r²SCAN molecular dynamics gives the recoil ejection of WF from the surface of F/W(110) at a coverage of 1.2 atoms/nm² (kick along the outward normal to the group WF as a whole with ligands that it shared with its neighbours, which has 10 W-W and 1 F-W bonds to the surface and whose W lies 1.62 Å below the highest atom, 0.85 nm² cell at 0 K, one trajectory after a recoil of 11.43 eV) a normal translational energy of WF at t = 16.26 fs of 10.27 eV, a normal translational energy of WF at t = 33.6 fs of 8.70 eV, a normal translational energy of WF at t = 51.79 fs of 6.98 eV, a normal translational energy of WF at t = 72.48 fs of 4.96 eV, a normal translational energy of WF at t = 98.46 fs of 3.24 eV and a normal translational energy of WF at t = 131.09 fs of 1.87 eV.